crystal  system  functional  remark  electric quadrupole coupling constant C_Q of the O-17 nucleus [MHz]
low-density a-InGaZnO4 model with ρ = 4.75 g·cm⁻³  O atom (bonded to 2 Ga and 1 Zn at 1.83 to 1.90 Å), pristine, quenched model 3  HSE06 on r2SCAN geometries  such values missed their lab check; a learned potential made the glass  4.65